Computed values

- SnNb2O6 (space group C2/c), (001) surface, 5.6 Å film: r2SCAN+D3(BJ) (remark: doubtful: the cells may differ in a second way, such as a distortion that only some of them made, so their differences needn't come from the stated change) EA 3.89 eV
- LaBiO3 (010) (space group P21/c), 6.3 Å film: r²SCAN EA 2.12 eV
- Ag2HgSiS3Se (010) (space group Cm), 11.8 Å film: SCAN+rVV10 EA 4.95 eV
- Rb2KAs (space group P63/mmc), (11-20) surface, 14.6 Å film: HSE12s EA 2.35 eV
- NaLiTe (100) (space group P4/nmm), 6.7 Å film: r²SCAN EA 2.62 eV
- ordered HgSe0.5Te0.5 (100) (space group Pmn21), 13.4 Å film: HSE12s EA 4.51 eV
- H2InPO5 (space group P-1), (001) surface, 13.0 Å film: rMS-RPBEl EA 3.32 eV
- KNaZnSe2 (space group C2/c), (001) surface, 5.4 Å film: r2SCAN+D3(BJ) EA 2.25 eV
- Zn5SSe3Te (11-20) (space group R3m), 6.0 Å film: r²SCAN EA 3.48 eV
- ordered Cs0.8K0.2H (11-20) (space group R-3m), 8.6 Å film: r²SCAN EA 0.47 eV
- LiMgInO3 (010) (space group Imm2), 8.6 Å film: GGA-PBEsol EA 3.20 eV
- GaAl4P4As (space group Cm), (010) surface, 7.8 Å film: HSEsol EA 4.16 eV
- lithium metaplumbate (Li2PbO3) (space group C2/c), (010)-oriented surface, 9.3 Å film: GGA-PBEsol EA 4.28 eV
- GaAlSe3, freestanding sheet: r²SCAN EA 4.33 eV
- ZnIn2GeN4 (space group I-42m), (100) surface, 7.1 Å film: HISS EA 6.14 eV
- PbN3Br (space group Pnma), (010) surface, 8.4 Å film: WC EA 3.28 eV
- CaO3, slab cut parallel to the (010) plane, about 9 Å thick, with Se for the outermost O: HSE12s EA 3.64 eV
- Ga2Al2NP3 (11-20) (space group R3m), 3.7 Å film: r2SCAN+D3(BJ) EA 3.40 eV
- SrZnOTe (space group P63mc), (11-20) surface, 6.2 Å film: r²SCAN EA 2.08 eV
- tungsten telluride (WTe2), Se-for-Te substitution in a sheet, 12.5% Se: rMGGAC (remark: doubtful) EA 3.72 eV
- Pb2STe, sheet: GGA-PBEsol (remark: doubtful: it relaxed to a cell whose proportions differ from the given one's by over 8%) EA 3.24 eV
- cadmium(II) oxide (CdO), slab cut parallel to the (110) plane, about 11 Å thick: MS0 EA 4.51 eV
- Al2MoO6 (001) (space group P42/mnm), 12.9 Å film: HSE EA 3.44 eV
- NaBi3O4Br2 (110) (space group Amm2), 7.8 Å film: GGA-PBEsol EA 3.15 eV
- Hf3Zr2S9Te (space group Cm), freestanding sheet, 2 layers: HSE06+D3 (remark: doubtful) EA 4.93 eV
- CsZnInP2 (110) (space group C2/m), 11.9 Å film: MS-PBEl EA 2.04 eV
- CsCoF3 (11-20) (space group P63/mmc), 6.2 Å film: r²SCAN EA 2.66 eV
- CoSeBr (space group C2/m), freestanding sheet, 4 layers: HISS EA 4.37 eV
- Hf5SSe8Te (space group Cm), sheet, 2 layers: r2SCAN+rVV10 EA 4.98 eV
- BiSF (space group P63mc), (11-20) surface, 6.0 Å film: HISS EA 3.07 eV
- SnSSe (110) (space group F-43m), 9.4 Å film: mTASK EA 4.43 eV
- CsBeF3 (100) (space group P212121), 4.8 Å film: HSE EA 0.59 eV